Computed values

Calculations on hexagonal AgGeTm in P-62m, #189 with DFT (r2SCAN) yield a minimum silver–germanium bond distance d_min of 2.68 Å and a minimum thulium–germanium bond distance d_min of 2.93 Å.
With r2SCAN+rVV10, we obtain for triclinic C28H28Cu2I2N6S2 in P-1, #2 a me* of 38.00 mₑ.
With DFT (r2SCAN), we obtain for Na2CaUS4 in I-4m2 a density of states effective mass for electrons of 5.3 mₑ, an electron effective density of states (Nc) at 300 K of 3.1e+20 per cm³, an energy separation to the next conduction band of the same spin of 0.06 eV, a mh* of 4.8 mₑ, a valence-band density-of-states effective mass of 5.8 mₑ and a hole effective density of states (Nv) at 300 K of 3.5e+20 per cm³.
Calculations on cubic CuSe4Ta4Te4 in F-43m, #216 with DFT (r2SCAN) yield a mean Cu Bader volume of 16.5 Å^3, a mean Ta Bader volume of 15.0 Å^3, a mean Te Bader volume of 32.3 Å^3 and a mean Se Bader volume of 28.5 Å^3.